Relaxed structures from a DFT study of Cr on Si's site at the C core of the Lomer edge dislocation in SiC (F-43m)

They can include metastable forms and reference structures, such as a clean host or a free molecule. Learned potentials proposed many of the starting structures, and made any amorphous part.

The defect in the dipole's cell (C280CrSi279, net moment 2 μB), relaxed in r2SCAN:
560
Lattice="15.3561 -15.482 -1.5404 15.3562 15.482 1.5401 0 0 12.3218" pbc="T T T"
Si 15.315 -13.822 0
C 13.919 -12.654 0
C 16.97 -12.726 0
Si 15.749 -9.398 0
Si 18.828 -9.443 0
Si 12.739 -9.32 0
Si 9.73 -9.205 0.011
C 20.432 -8.354 0
C 14.278 -8.265 0
C 17.314 -8.305 0
C 8.187 -8.196 0.002
C 11.274 -8.204 0.004
Si 6.649 -5.162 0
Si 9.726 -5.162 0
Si 12.735 -5.072 0
Si 15.732 -4.989 0
Si 18.821 -4.949 0
Si 21.966 -4.88 0
Si 25.121 -4.88 0
C 8.187 -4.177 0
C 5.178 -4.059 0
C 11.197 -4.059 0
C 14.165 -3.906 0
C 17.215 -3.861 0
C 20.339 -3.791 0
C 26.748 -3.792 0
C 23.544 -3.693 0
Si 7.038 -1.039 0
Si 9.337 -1.04 0
Si 4.177 -0.678 0
Si 12.198 -0.678 0
Si 1.125 -0.584 0
Si 15.25 -0.584 0
Si 18.355 -0.517 0
Si 28.733 -0.517 0
Si 21.551 -0.364 0
Si 25.537 -0.363 0
C 15.067 -14.907 1.541
Si 14.074 -11.565 1.54
Si 17.123 -11.632 1.54
C 18.76 -10.561 1.54
C 15.665 -10.49 1.54
C 12.678 -10.375 1.541
Si 8.187 -7.181 1.542
Si 11.275 -7.183 1.543
Si 14.288 -7.196 1.54
Si 17.325 -7.193 1.54
Si 20.435 -7.204 1.54
Si 23.544 -7.208 1.54
C 6.64 -6.175 1.541
C 9.735 -6.175 1.541
C 12.78 -6.116 1.541
C 15.788 -6.082 1.54
C 18.867 -6.075 1.54
C 21.988 -6.036 1.54
Si 8.187 -3.174 1.54
Si 5.25 -3.016 1.54
Si 11.125 -3.017 1.54
Si 14.041 -2.822 1.54
Si 17.096 -2.759 1.54
Si 20.256 -2.667 1.54
Si 26.831 -2.667 1.54
Si 23.544 -2.537 1.54
C 6.771 -2.048 1.54
C 9.604 -2.049 1.54
C 3.929 -1.759 1.54
C 12.445 -1.759 1.54
C 15.465 -1.671 1.54
C 18.559 -1.613 1.54
C 28.528 -1.613 1.54
C 21.771 -1.481 1.54
C 25.316 -1.481 1.54
Si 6.234 1.435 1.54
Si 10.141 1.434 1.54
Si 3.048 1.597 1.54
Si 13.327 1.597 1.54
Si 16.416 1.66 1.541
Si 19.435 1.755 1.543
Si 27.652 1.755 1.542
Si 22.251 2.083 1.543
Si 24.837 2.084 1.543
C 8.186 2.408 1.54
C 4.78 2.655 1.54
C 11.595 2.655 1.54
C 14.761 2.756 1.54
C 17.813 2.828 1.541
C 20.696 3.045 1.543
C 26.391 3.045 1.543
Si 6.622 5.945 1.54
Si 9.753 5.944 1.54
Si 12.902 6.039 1.54
Si 15.982 6.084 1.54
Si 18.992 6.161 1.54
C 8.187 7.11 1.54
C 11.298 7.128 1.54
C 14.416 7.177 1.54
C 17.453 7.217 1.54
C 20.457 7.278 1.544
Si 18.996 10.41 1.54
Si 12.91 10.533 1.54
Si 15.999 10.492 1.54
C 14.516 11.621 1.54
C 17.566 11.576 1.54
C 23.544 3.31 1.601
Si 22.001 6.277 1.551
Si 15.313 -13.821 3.081
C 13.916 -12.653 3.081
C 16.968 -12.726 3.081
Si 15.748 -9.398 3.08
Si 18.828 -9.443 3.08
Si 12.738 -9.319 3.081
Si 9.732 -9.202 3.085
C 20.432 -8.354 3.08
C 14.277 -8.265 3.081
C 17.314 -8.305 3.08
C 8.187 -8.193 3.082
C 11.273 -8.204 3.082
Si 6.648 -5.16 3.081
Si 9.726 -5.16 3.081
Si 12.736 -5.07 3.081
Si 15.732 -4.989 3.08
Si 18.821 -4.949 3.08
Si 21.966 -4.88 3.08
Si 25.121 -4.88 3.08
C 8.187 -4.176 3.081
C 5.177 -4.058 3.081
C 11.197 -4.058 3.081
C 14.165 -3.905 3.081
C 17.215 -3.861 3.08
C 20.339 -3.792 3.08
C 26.748 -3.792 3.08
C 23.544 -3.693 3.08
Si 7.038 -1.039 3.08
Si 9.337 -1.04 3.08
Si 4.177 -0.678 3.08
Si 12.198 -0.678 3.08
Si 1.125 -0.584 3.081
Si 15.25 -0.584 3.081
Si 18.354 -0.518 3.081
Si 28.733 -0.518 3.081
Si 21.549 -0.368 3.082
Si 25.538 -0.368 3.082
C 5.897 0.377 3.08
C 10.478 0.376 3.081
C 2.798 0.514 3.081
C 13.576 0.514 3.08
C 16.664 0.575 3.081
C 19.76 0.67 3.082
C 27.327 0.67 3.082
C 22.724 1.062 3.084
C 24.363 1.062 3.084
Si 8.187 3.576 3.081
Si 4.907 3.761 3.081
Si 11.467 3.76 3.081
Si 14.608 3.849 3.081
Si 17.657 3.917 3.081
Si 20.609 4.099 3.082
Si 26.478 4.1 3.082
Si 23.544 4.299 3.106
C 6.596 4.782 3.081
C 9.778 4.782 3.081
C 12.971 4.92 3.081
C 16.066 4.992 3.081
C 19.053 5.107 3.081
C 22.01 5.274 3.089
C 25.078 5.274 3.089
Si 11.296 8.277 3.081
Si 14.406 8.288 3.081
Si 17.443 8.286 3.081
Si 20.456 8.299 3.083
C 9.743 9.446 3.08
C 12.864 9.406 3.081
C 15.943 9.399 3.081
C 18.951 9.366 3.081
Si 14.635 12.723 3.081
Si 17.69 12.66 3.08
C 16.266 13.811 3.08
C 15.066 -14.907 4.621
Si 14.073 -11.565 4.621
Si 17.123 -11.632 4.621
C 18.76 -10.561 4.621
C 15.664 -10.49 4.621
C 12.677 -10.375 4.621
Si 8.187 -7.18 4.621
Si 11.275 -7.183 4.621
Si 14.288 -7.196 4.621
Si 17.325 -7.193 4.621
Si 20.435 -7.205 4.621
Si 23.544 -7.208 4.621
C 6.64 -6.174 4.621
C 9.735 -6.174 4.621
C 12.78 -6.116 4.621
C 15.788 -6.082 4.621
C 18.867 -6.076 4.621
C 21.988 -6.036 4.621
Si 8.187 -3.173 4.621
Si 5.25 -3.016 4.621
Si 11.125 -3.016 4.621
Si 14.041 -2.821 4.621
Si 17.096 -2.76 4.621
Si 20.256 -2.669 4.621
Si 26.832 -2.669 4.621
Si 23.544 -2.539 4.621
C 6.771 -2.048 4.621
C 9.604 -2.048 4.621
C 3.929 -1.758 4.621
C 12.446 -1.758 4.621
C 15.465 -1.671 4.621
C 18.559 -1.613 4.621
C 28.528 -1.613 4.621
C 21.771 -1.484 4.622
C 25.317 -1.484 4.622
Si 6.234 1.435 4.621
Si 10.141 1.434 4.621
Si 3.047 1.597 4.621
Si 13.328 1.597 4.621
Si 16.418 1.661 4.621
Si 19.439 1.756 4.621
Si 27.648 1.757 4.621
Si 22.256 2.084 4.622
Si 24.832 2.084 4.622
C 8.186 2.408 4.621
C 4.779 2.655 4.621
C 11.595 2.655 4.621
C 14.763 2.756 4.621
C 17.816 2.829 4.621
C 20.702 3.046 4.621
C 26.386 3.047 4.621
C 23.544 3.322 4.633
Si 6.622 5.945 4.621
Si 9.753 5.944 4.621
Si 12.903 6.039 4.621
Si 15.983 6.084 4.621
Si 18.993 6.163 4.621
Si 21.999 6.28 4.625
C 8.187 7.11 4.621
C 11.299 7.128 4.621
C 14.417 7.176 4.621
C 17.454 7.217 4.621
C 20.458 7.278 4.622
Si 18.995 10.412 4.621
Si 12.91 10.533 4.621
Si 15.999 10.493 4.621
C 14.516 11.621 4.621
C 17.565 11.577 4.621
Si 15.313 -13.821 6.161
C 13.916 -12.653 6.161
C 16.968 -12.725 6.161
Si 15.748 -9.397 6.161
Si 18.828 -9.443 6.161
Si 12.738 -9.319 6.161
Si 9.732 -9.202 6.157
C 20.432 -8.354 6.161
C 14.277 -8.265 6.161
C 17.314 -8.305 6.161
C 8.187 -8.193 6.16
C 11.273 -8.204 6.159
Si 6.648 -5.16 6.161
Si 9.726 -5.16 6.161
Si 12.736 -5.07 6.161
Si 15.732 -4.989 6.161
Si 18.82 -4.95 6.161
Si 21.966 -4.881 6.161
Si 25.121 -4.881 6.161
C 8.187 -4.176 6.161
C 5.177 -4.058 6.161
C 11.197 -4.058 6.161
C 14.165 -3.905 6.161
C 17.215 -3.861 6.161
C 20.339 -3.793 6.161
C 26.749 -3.793 6.161
C 23.544 -3.695 6.161
Si 7.037 -1.039 6.161
Si 9.338 -1.039 6.161
Si 4.176 -0.677 6.161
Si 12.198 -0.678 6.161
Si 1.125 -0.583 6.161
Si 15.25 -0.583 6.161
Si 18.355 -0.517 6.161
Si 28.732 -0.517 6.161
Si 21.551 -0.367 6.161
Si 25.537 -0.367 6.161
C 5.896 0.377 6.161
C 10.479 0.376 6.161
C 2.798 0.514 6.161
C 13.577 0.514 6.161
C 16.665 0.575 6.161
C 19.761 0.671 6.161
C 27.326 0.671 6.161
C 22.725 1.065 6.161
C 24.362 1.065 6.161
Si 8.187 3.576 6.161
Si 4.907 3.761 6.161
Si 11.468 3.76 6.161
Si 14.608 3.849 6.161
Si 17.658 3.917 6.161
Si 20.61 4.1 6.161
Si 26.478 4.1 6.161
Si 23.544 4.292 6.161
C 6.596 4.782 6.161
C 9.778 4.782 6.161
C 12.971 4.92 6.161
C 16.067 4.992 6.161
C 19.054 5.107 6.161
C 22.012 5.272 6.161
C 25.075 5.272 6.161
Si 11.296 8.277 6.161
Si 14.406 8.288 6.161
Si 17.443 8.286 6.161
Si 20.456 8.299 6.161
C 9.743 9.446 6.161
C 12.864 9.406 6.161
C 15.943 9.399 6.161
C 18.951 9.366 6.161
Si 14.635 12.722 6.161
Si 17.69 12.661 6.161
C 16.266 13.812 6.161
C 15.067 -14.907 7.701
Si 14.074 -11.565 7.701
Si 17.123 -11.632 7.701
C 18.76 -10.561 7.701
C 15.665 -10.49 7.701
C 12.678 -10.375 7.701
Si 8.187 -7.181 7.699
Si 11.275 -7.183 7.699
Si 14.288 -7.196 7.701
Si 17.325 -7.193 7.701
Si 20.435 -7.205 7.701
Si 23.544 -7.208 7.701
C 6.64 -6.175 7.701
C 9.735 -6.175 7.701
C 12.78 -6.116 7.7
C 15.788 -6.083 7.701
C 18.867 -6.076 7.701
C 21.988 -6.036 7.701
Si 8.187 -3.174 7.702
Si 5.25 -3.016 7.702
Si 11.125 -3.017 7.702
Si 14.041 -2.822 7.701
Si 17.096 -2.76 7.701
Si 20.256 -2.669 7.701
Si 26.832 -2.669 7.701
Si 23.544 -2.539 7.701
C 6.771 -2.048 7.702
C 9.604 -2.049 7.702
C 3.929 -1.759 7.702
C 12.446 -1.759 7.701
C 15.465 -1.671 7.701
C 18.559 -1.613 7.701
C 28.528 -1.614 7.701
C 21.771 -1.484 7.7
C 25.317 -1.484 7.7
Si 6.234 1.435 7.701
Si 10.141 1.434 7.701
Si 3.047 1.597 7.701
Si 13.328 1.597 7.701
Si 16.418 1.661 7.701
Si 19.439 1.756 7.701
Si 27.648 1.757 7.701
Si 22.256 2.084 7.7
Si 24.832 2.084 7.7
C 8.186 2.409 7.701
C 4.779 2.655 7.701
C 11.595 2.655 7.701
C 14.763 2.756 7.701
C 17.816 2.829 7.701
C 20.702 3.046 7.701
C 26.386 3.047 7.701
C 23.544 3.322 7.69
Si 6.622 5.945 7.701
Si 9.753 5.944 7.701
Si 12.903 6.039 7.701
Si 15.983 6.084 7.701
Si 18.993 6.163 7.701
Si 21.999 6.28 7.697
C 8.187 7.11 7.701
C 11.299 7.128 7.701
C 14.417 7.177 7.701
C 17.454 7.217 7.701
C 20.458 7.278 7.699
Si 18.995 10.412 7.701
Si 12.911 10.532 7.701
Si 15.999 10.492 7.701
C 14.516 11.621 7.701
C 17.566 11.576 7.701
Si 15.315 -13.822 9.241
C 13.919 -12.654 9.241
C 16.97 -12.726 9.241
Si 15.749 -9.398 9.241
Si 18.828 -9.443 9.241
Si 12.739 -9.32 9.241
Si 9.73 -9.205 9.23
C 20.432 -8.354 9.241
C 14.278 -8.265 9.241
C 17.314 -8.305 9.241
C 8.187 -8.196 9.239
C 11.274 -8.204 9.237
Si 6.649 -5.162 9.242
Si 9.726 -5.162 9.242
Si 12.735 -5.072 9.242
Si 15.732 -4.989 9.241
Si 18.821 -4.949 9.241
Si 21.966 -4.88 9.241
Si 25.121 -4.88 9.241
C 8.187 -4.177 9.242
C 5.178 -4.059 9.242
C 11.197 -4.059 9.242
C 14.165 -3.906 9.242
C 17.215 -3.861 9.241
C 20.339 -3.792 9.242
C 26.748 -3.792 9.242
C 23.544 -3.693 9.242
Si 7.038 -1.039 9.242
Si 9.337 -1.04 9.242
Si 4.177 -0.678 9.242
Si 12.198 -0.678 9.241
Si 1.125 -0.584 9.241
Si 15.25 -0.584 9.241
Si 18.354 -0.518 9.241
Si 28.733 -0.518 9.24
Si 21.549 -0.368 9.24
Si 25.538 -0.368 9.24
C 5.897 0.377 9.242
C 10.478 0.376 9.242
C 2.799 0.514 9.242
C 13.576 0.514 9.241
C 16.664 0.575 9.241
C 19.76 0.67 9.24
C 27.328 0.67 9.24
C 22.724 1.062 9.238
C 24.363 1.062 9.238
Si 8.187 3.576 9.242
Si 4.907 3.761 9.242
Si 11.467 3.76 9.242
Si 14.608 3.849 9.241
Si 17.657 3.917 9.241
Si 20.609 4.1 9.24
Si 26.478 4.1 9.24
Si 23.544 4.299 9.217
C 6.596 4.783 9.242
C 9.778 4.782 9.242
C 12.971 4.92 9.241
C 16.066 4.992 9.241
C 19.053 5.107 9.241
C 22.01 5.274 9.232
C 25.078 5.274 9.232
Si 11.296 8.277 9.242
Si 14.406 8.288 9.241
Si 17.443 8.286 9.241
Si 20.456 8.299 9.239
C 9.743 9.446 9.242
C 12.864 9.406 9.242
C 15.943 9.399 9.241
C 18.951 9.366 9.241
Si 14.635 12.722 9.241
Si 17.69 12.66 9.242
C 16.266 13.811 9.241
C 23.544 3.311 10.722
C 15.067 -14.907 10.782
Si 14.081 -11.567 10.782
Si 17.126 -11.633 10.782
C 18.762 -10.561 10.782
C 15.669 -10.49 10.782
C 12.689 -10.377 10.782
Si 8.187 -7.186 10.782
Si 11.273 -7.188 10.782
Si 14.287 -7.196 10.782
Si 17.325 -7.193 10.782
Si 20.435 -7.204 10.782
Si 23.544 -7.208 10.782
C 6.641 -6.178 10.782
C 9.734 -6.178 10.782
C 12.778 -6.119 10.782
C 15.788 -6.083 10.782
C 18.867 -6.076 10.782
C 21.988 -6.036 10.782
Si 8.187 -3.174 10.782
Si 5.25 -3.017 10.782
Si 11.124 -3.017 10.782
Si 14.041 -2.822 10.782
Si 17.096 -2.759 10.782
Si 20.256 -2.667 10.782
Si 26.831 -2.667 10.782
Si 23.544 -2.537 10.782
C 6.771 -2.048 10.782
C 9.604 -2.049 10.782
C 3.929 -1.759 10.782
C 12.445 -1.759 10.782
C 15.464 -1.671 10.782
C 18.559 -1.613 10.782
C 28.528 -1.613 10.781
C 21.771 -1.481 10.782
C 25.316 -1.481 10.782
Si 6.235 1.435 10.782
Si 10.141 1.434 10.782
Si 3.048 1.597 10.782
Si 13.327 1.597 10.782
Si 16.416 1.66 10.781
Si 19.435 1.755 10.779
Si 27.652 1.755 10.779
Si 22.251 2.084 10.779
Si 24.837 2.084 10.779
C 8.186 2.409 10.782
C 4.78 2.655 10.782
C 11.595 2.655 10.782
C 14.761 2.756 10.782
C 17.813 2.828 10.781
C 20.696 3.045 10.779
C 26.391 3.045 10.779
Si 6.622 5.945 10.782
Si 9.753 5.944 10.782
Si 12.902 6.039 10.782
Si 15.982 6.084 10.782
Si 18.992 6.161 10.781
Si 22.001 6.277 10.771
C 8.187 7.11 10.782
C 11.299 7.128 10.782
C 14.416 7.177 10.782
C 17.453 7.217 10.781
C 20.457 7.278 10.777
Si 18.996 10.41 10.782
Si 12.911 10.533 10.782
Si 15.999 10.492 10.782
C 14.516 11.621 10.782
C 17.566 11.575 10.782
C 5.897 0.377 12.322
C 10.478 0.376 12.322
C 2.799 0.514 12.322
C 13.576 0.514 12.322
C 16.664 0.575 12.322
C 19.76 0.672 12.322
C 27.327 0.672 12.322
C 22.725 1.074 12.322
C 24.363 1.074 12.322
Si 8.187 3.576 12.322
Si 4.908 3.761 12.322
Si 11.467 3.76 12.322
Si 14.605 3.849 12.322
Si 17.65 3.915 12.322
Si 20.594 4.087 12.322
Si 26.494 4.087 12.322
Cr 23.544 4.297 12.323
C 6.597 4.783 12.322
C 9.778 4.782 12.322
C 12.969 4.92 12.322
C 16.062 4.992 12.322
C 19.042 5.105 12.322
C 21.956 5.295 12.322
C 25.131 5.295 12.322
Si 11.296 8.277 12.322
Si 14.406 8.288 12.322
Si 17.443 8.285 12.322
Si 20.458 8.294 12.322
C 9.743 9.446 12.322
C 12.864 9.406 12.322
C 15.943 9.399 12.322
C 18.953 9.363 12.322
Si 14.635 12.723 12.322
Si 17.69 12.66 12.322
C 16.267 13.811 12.322
